- PbAc2MgO6 (P21/c): r²SCAN shifted to the HSE06 gap refractive index at 589 nm (at 17° from c) 2.11, refractive index at 589 nm (along b) 2.12, refractive index at 589 nm (at 18° from a) 2.14